{"formula": "Mn3Co2IrGe6", "sg": "Cmmm", "xc": "AM05", "remark": "doubtful: it includes the strain energy of another functional's geometry", "formation energy from the elements [eV per atom]": -0.20}